DFT results

oxygen vacancy near the SiO2/GaN(1-100) interface, at a depth of 4.3 Å in amorphous SiO2 from interface 2, 2-fold coordinated by Si; DFT-r2SCAN (remark: one site in one model; not converged with the cell's size; the same calculation in HSE06 missed its lab check); (+2/0) charge transition level above the VBM of GaN 1.78 eV
an N vacancy near the interface of pseudomorphic Al0.25Ga0.75N on GaN(0001), 1.6 Å into the GaN from interface 1, the Ga face, (0001), of GaN against Al0.25Ga0.75N; DFT-r2SCAN (remark: one site in one model; one charge is only metastable; the same calculation in HSE06 missed its lab check); (+3/+2) charge transition level above the VBM of GaN -0.09 eV; (+3/+1) charge transition level above the VBM of GaN -0.11 eV; (+2/+1) charge transition level above the VBM of GaN -0.12 eV; (+1/0) charge transition level above the VBM of GaN 2.41 eV; (0/-1) charge transition level above the VBM of GaN 2.57 eV
H_i near the Al2O3/GaN(0001) interface, in a-Al2O3, 3.7 Å from interface 1 with the Ga face (0001) of GaN, relaxed with 1 O bond(s) at charge +1 and 2 Al bond(s) at charge -1; DFT-HSE06 (remark: one site in one model; a metastable level; this method missed its lab check); (0/-1) charge transition level above the VBM of GaN 0.97 eV; distance below the GaN CBM of the Fermi level at which charge states 0 and -1 have equal formation energy 2.24 eV; E_t − E_v (0/-1), a-Al2O3 1.79 eV; trap depth below the conduction band of amorphous Al2O3, 0/-1 transition 3.65 eV
N vacancy near the Si3N4/GaN interface, polar faces of GaN, a-Si3N4/GaN(0001) Ga-face, interface 1, 1.5 Å into the a-Si3N4, site bonded to 1 Ga and 2 Si; TASK (remark: one site in one model; the defect moves or rebonds away from this site; the same calculation in HSE06 missed its lab check); (+1/-1) charge transition level above the VBM of GaN 1.70 eV